Simulation summary

1. HfTiVSe₆ (Cm, no. 8), atomically thin sheet, 2 layers: r2SCAN+D3(BJ) density of states N(E) averaged over approximately EF ± 0.2 eV 0.347 states/eV per atom, DOS spin polarization near EF 68.33 %, largest atomic spin magnetic moment 1.433 Bohr magnetons
2. Ag₂Al₇ (P-31m, no. 162), (11-20) surface, 10.2 Å film: LDA density of states N(E) averaged over approximately EF ± 0.2 eV 0.338 states/eV per atom
3. Ti₄TaFe₅ (P4/mmm, no. 123): r²SCAN (remark: doubtful) density of states N(E) averaged over approximately EF ± 0.2 eV 0.459 states/eV per atom, DOS spin polarization near EF 49.72 %, Voigt–Reuss–Hill shear modulus 80.60 GPa, modulus of elasticity (Hill average) 141.2 GPa, elastic stiffness coefficient c11 137.4 GPa, elastic stiffness coefficient c12 -85.87 GPa
4. FeCo₄, (0001) slab, about 8 Å thick ({111} on the underlying cubic axes), with Ni for the outermost Co: rev-vdW-DF2+SOC density of states N(E) averaged over approximately EF ± 0.2 eV 1.187 states/eV per atom, largest atomic spin magnetic moment 2.469 Bohr magnetons, maximum absolute m_orb over all atomic sites 0.079 Bohr magnetons